Computed values

Task: estimate the r2SCAN+rVV10 result for C₇H₅CdN₃S₂ [P2₁/c].
Answer: mn* at 18° to the bc-plane normal 16 m0, effective mass mn* for electrons 18° away from the c axis 39 m0 and electron effective mass along b 43 m0

Task: estimate the r2SCAN+rVV10 result for RuH2Cl6 [C2/c].
Answer: effective mass mn* for electrons 2° away from the c axis 3.6 m0, electron effective mass along b 32 m0 and mn* at 2° to the bc-plane normal 41 m0

Task: estimate the r²SCAN result for Bi₂Cu(SeO₃)₄ [P2₁/c].
Answer: electron effective mass along c 5.1 m0 and electron effective mass along b 6.1 m0

Task: estimate the r2SCAN+rVV10 result for Rb₂SrCd₂S₄ [C2/m].
Answer: electron effective mass along b 0.27 m0, effective electron mass in the a direction 0.31 m0 and effective mass of electrons along the ab-plane normal 0.37 m0

Q: What does r²SCAN give for NaSi [C2/c]?
A: The effective mass of electrons at an angle of 9° to [10−1] is 0.34 m0, the electron effective mass along b is 0.50 m0 and the effective mass of electrons at an angle of 14° to [101] is 0.55 m0.

Q: What does r2SCAN+U give for KCrV₂O₇ [P2/c]?
A: The electron effective mass along b is 4.4 m0 and the electron effective mass along c is 5.1 m0.

Task: estimate the r²SCAN result for NaNbO2F2 [P21/c].
Answer: electron effective mass along b 0.93 m0

Task: estimate the r²SCAN result for LiY₄AgO₈ [Cmmm].
Answer: electron effective mass along c 0.95 m0 and effective electron mass in the a direction 0.95 m0

Task: estimate the r2SCAN+U result for NiPa₂O₆ [Pnnm].
Answer: electron effective mass along c 34 m0 and effective electron mass in the a direction 40 m0

Q: What does r²SCAN give for Y₂O₂Te [I4/mmm]?
A: The in-plane electron effective mass m*ab is 1.1 m0.

Q: What does r²SCAN give for Rb₂LaNb₂O₇Cl [P4/mmm]?
A: The in-plane electron effective mass m*ab is 0.38 m0.

Task: estimate the r²SCAN result for AgSn₄(PO₄)₆ [P-1].
Answer: electron effective mass me* at 16° from a 3.5 m0, effective mass of electrons at an angle of 16° to [01−1] 5.2 m0 and effective mass of electrons at an angle of 20° to [1−1−1] 16 m0

Q: What does r2SCAN+U give for Na2NiTeO6 [P-31c]?
A: The in-plane electron effective mass m*ab is 3.2 m0 and the electron effective mass along c is 3.6 m0.

Q: What does r2SCAN+U give for Ac₂MnIrO₈ [P-1]?
A: The effective mass of electrons at an angle of 8° to the crystallographic b axis is 1.4 m0, the effective mass of electrons at an angle of 11° to [10−1] is 4.0 m0 and the effective mass of electrons at an angle of 17° to [101] is 28 m0.

Q: What does r2SCAN+rVV10 give for C₆H₁₁N₇O₄ [P-1]?
A: The effective mass of electrons at an angle of 7° to the crystallographic b axis is 2.5 m0 and the mn* at 8° to the bc-plane normal is 3.5 m0.

Task: estimate the r²SCAN result for Bi4MgO9 [P2/c].
Answer: electron mass 5° off the ab-plane normal 0.76 m0, electron effective mass me* at 5° from a 1.0 m0 and electron effective mass along b 1.3 m0

Task: estimate the r2SCAN+U result for Li4MnPtO6 [C2].
Answer: effective mass of electrons at an angle of 7° to [101] 1.0 m0, electron effective mass along b 2.0 m0 and effective mass of electrons at an angle of 7° to [10−1] 9.2 m0

Q: What does r²SCAN give for YOs₃O₉ [P2₁/m]?
A: The effective electron mass along a* is 0.60 m0, the electron effective mass along c is 2.0 m0 and the electron effective mass along b is 3.5 m0.

Task: estimate the r2SCAN+rVV10 result for Sr3PtP2 [Pnma].
Answer: electron effective mass along b 0.65 m0, electron effective mass along c 0.71 m0 and effective electron mass in the a direction 2.4 m0

Q: What does r²SCAN give for Na₂CaPuO₄ [P2/m]?
A: The electron effective mass along c is 3.5 m0, the electron effective mass along b is 5.7 m0 and the effective electron mass along a* is 19 m0.

Q: What does r²SCAN give for CsTlBe₂F₈ [C2/m]?
A: The electron effective mass along b is 1.1 m0, the effective electron mass in the a direction is 1.4 m0 and the effective mass of electrons along the ab-plane normal is 4.2 m0.

Q: What does r2SCAN+U give for MgTi2O4 [P1]?
A: The mn* at 3° to the bc-plane normal is 5.7 m0 and the effective mass of electrons at an angle of 5° to the crystallographic b axis is 17 m0.

Q: What does r²SCAN give for Mg₂InOsO₆ [R3]?
A: The in-plane electron effective mass m*ab is 1.9 m0 and the electron effective mass along c is 2.8 m0.

Q: What does r2SCAN+rVV10 give for InIrSe₃ [R-3]?
A: The in-plane electron effective mass m*ab is 0.16 m0 and the electron effective mass along c is 0.17 m0.

Task: estimate the r2SCAN+rVV10 result for FrK2Cu3As2 [R-3m].
Answer: in-plane electron effective mass m*ab 0.33 m0 and electron effective mass along c 0.41 m0

Q: What does r²SCAN give for MgNb₃O₈ [Cm]?
A: The electron effective mass along b is 1.1 m0 and the effective electron mass in the a direction is 4.4 m0.

Q: What does r2SCAN+rVV10 give for Ba₂HfSe₄ [I4/mmm]?
A: The in-plane electron effective mass m*ab is 0.17 m0.

Task: estimate the r2SCAN+rVV10 result for C₂H₆Br₂SSe [P2₁/c].
Answer: effective mass mn* for electrons 7° away from the c axis 0.96 m0, electron effective mass along b 4.2 m0 and mn* at 7° to the bc-plane normal 8.8 m0

Q: What does r2SCAN+rVV10 give for ClF₃ [Pnma]?
A: The effective electron mass in the a direction is 3.1 m0, the electron effective mass along c is 7.2 m0 and the electron effective mass along b is 14 m0.

Q: What does r²SCAN give for Rb₄CaF₆ [R-3c]?
A: The in-plane electron effective mass m*ab is 0.54 m0 and the electron effective mass along c is 0.57 m0.

Q: What does r²SCAN give for KCr3Te3 [P63/m]?
A: The in-plane electron effective mass m*ab is 2.6 m0 and the electron effective mass along c is 0.38 m0.

Task: estimate the r²SCAN result for Th2H2Se3 [Immm].
Answer: effective electron mass in the a direction 0.48 m0, electron effective mass along c 1.8 m0 and electron effective mass along b 3.0 m0